Simulation summary

Within r²SCAN+rVV10 with HSE06 band edges, a film of molybdenum mononitride (10-10) on AgIn₅Se₈(001) (remark: this method failed a lab check: a barrier's change between two metals on one substrate) is found to have an electron barrier of 0.35 eV and a hole barrier of 0.83 eV.
Within r²SCAN+rVV10 with HSE06 band edges, the ML tin diselenide/thallium(10-10) interface (remark: this method failed a lab check: a barrier's change between two contacts, against spectra) is found to have an electron barrier of 0.057 eV and a hole barrier of 1.378 eV.